Within r2SCAN+D3(BJ)-ATM, a neutral indium vacancy defect (Vac_In) (site 2 of 2) in In3Ga2P5 in C2 (periodic cell with 30 atoms) (remark: doubtful: the moment doesn't fit the electron count, so bands are partly filled on this k-mesh) is found to have a net spin magnetic moment per cell of 2.779 Bohr magnetons and a largest on-site spin moment of 0.410 Bohr magnetons.
Y2Rh3GaGe4 in P-4m2 was studied in r2SCAN meta-GGA, where its unit-cell parameter a equals 4.156 Å and its lattice parameter c equals 10.32 Å.
Within HSE06 hybrid DFT, a (010)-oriented α-Nb2C surface in Pnma (4.6 Å thick) (remark: doubtful: it includes the strain energy of another functional's geometry) is found to have a γ_surf of 3.18 J m-2.
An isolated sheet of NbSn2S6 in P-31m (3-layer-thick film) was studied in r2SCAN+D3(BJ), where its electronic DOS in a window of about ±0.2 eV centered on the Fermi energy equals 0.211 states/eV per atom.
Within TM, AgAl8 in I4/mmm is found to have an electronic DOS in a window of about ±0.2 eV centered on the Fermi energy of 0.332 states/eV per atom.
Within HSE06+D3, Sb2SeTe2 in P2/m is found to have an average layer-to-layer distance of 10.13 Å.
Within PET-MAD-S 1.6 (machine-learned potential), a (100)-oriented NaMg2AlS4 surface in I-42m (15.0 Å thick) is found to have a γ_surf of 0.83 J m-2.
Within r2SCAN meta-GGA, a (001)-oriented Pd2Al surface in Pnma (3.9 Å thick) is found to have a mean nearest-neighbour distance of 2.459 Å, a film thickness t from the outermost nuclear positions of 2.820 Å and a minimum interatomic distance of 2.376 Å.
The (100) surface of MnCo3 in I4/mmm (8.6 Å film) was studied in r2SCAN meta-GGA, where its calculated band gap E_g equals 0.00 eV.
Within r2SCAN meta-GGA, a cadmium-on-titanium substitution (Cd_Ti) in Ti4O5 in I4/m (on 1 of 16 sublattice sites) is found to have a mean dopant-site bond length (CN = 6) of 2.212 Å.
Within HISS, V3Ga2 in P4/mbm is found to have an electronic DOS in a window of about ±0.2 eV centered on the Fermi energy of 0.355 states/eV per atom.
Within DFT (PBEsol), a (100)-oriented YbFe4Ge2 surface in P42/mnm (10.6 Å thick) is found to have a mean nearest-neighbour distance of 2.370 Å, a film thickness t from the outermost nuclear positions of 10.49 Å and a minimum interatomic distance of 2.232 Å.